DFT results

Compound & Space group & System & lab value & Theory & Remark & Calculated lowest direct bandgap [eV] \\
\hline
orthorhombic Ga2BAs3 & Imm2 & same cell size and shape as Ga2BP3 & - & HISS & - & 1.846 \\
rhombohedral In2Al2AsSb3 & R3m & - & - & HISS+SOC & - & 0.389 \\
rhombohedral Al3B2N5 & R3m & - & - & DFT-HSE06 & - & 5.347 \\
trigonal Sn3S2Se4 & P-3m1 & - & - & optB88-vdW & - & 0.686 \\
Sr4SbBiO & I4mm & on the lattice of Ba4SbBiO & - & LAK & - & 1.068 \\
SrCaSbI & R3m & - & - & DFT-r2SCAN & - & 1.845 \\
tetragonal NaZnAsO4 & I-4 & ε_[100] = +1%, uniaxial & - & PBEsol+D3(BJ) & - & 3.269 \\
orthorhombic ScAlO3 & Pmc2_1 & same cell size and shape as YAlO3 & - & DFT-PBEsol & - & 3.545 \\
orthorhombic Ba3CaSe4 & Cmmm & - & - & DD-RSH-CAM+SOC & - & 3.208 \\
Cu4Mg2SiGeS8 & Pm & - & - & DFT-HSE06 & - & 2.480 \\
chalcostibite CuSbS2 & Pnma & -1% biaxial strain in the (001) plane & unstrained CuSbS2 (Pnma): smallest direct gap = 1.6 eV (300 K, optical absorption) & DFT-PBEsol & - & 1.016 \\
trigonal TePBr & P3m1 & - & - & PBE0 & - & 2.031 \\
Sc3InN4 & P4/mmm & - & - & HSEsol & - & 1.299 \\
trigonal Ba3O2Se & P-3m1 & same cell size and shape as Ba3O2S & - & DFT (LDA) & - & 1.529 \\
tetragonal BSi2P & I-42d & at 4 gigapascals & - & M06-SX & - & 0.832 \\
delafossite LaCuO2 & R-3m & +3% uniaxial strain along [11-20] & - & MS1 & - & 2.801 \\
rhombohedral Al4P3Sb & R3m & +2.4% [0001] uniaxial strain, lateral dimensions fixed & - & DFT-HSE06 & - & 1.297 \\
CoIr3Sb4Te4 & R3 & - & - & HSE03 & - & 1.242 \\
trigonal CsScW2O8 & P-3m1 & - & - & DFT-HSE06 & - & 5.832 \\
monoclinic Lu4N2O3 & C2/m & same cell size and shape as La4N2O3 & - & vdW-DF-cx & - & 1.585 \\
tetragonal CsK3Se2 & P-4m2 & - & - & DFT-HSE06 & - & 2.836 \\
SnSi3 & R3m & +1.6% biaxial strain in the (0001) plane & - & B1WC & - & 0.946 \\
WHfZrO6 & P312 & - & - & HISS & doubtful & 1.028 \\
hexagonal La3CuSnSe7 & P6_3 & - & - & HISS & - & 2.636 \\